{"compound": "InGaZnO4 in the amorphous phase", "system": "O atom (of a hydroxyl; neighbours Ga at 1.91 Å (which has 5 O), In at 2.27 Å (6 O), In at 2.57 Å (6 O); H at 0.982 Å; 0.98 Å from the defect) at interstitial H (charge +1; as a hydroxyl; nearest metals Ga at 2.4 Å, In at 2.5 Å, In at 2.7 Å, In at 2.9 Å and In at 3.0 Å)", "method": "LAK with a full core hole on r2SCAN geometries", "remark": "such values missed their lab check; a learned potential made the glass", "ΔE_onset (O K-edge XAS, relative to the same atom without the defect) [eV]": 1.99, "ΔE_centroid (O K-edge XAS, relative to the same atom without the defect) [eV]": 1.16}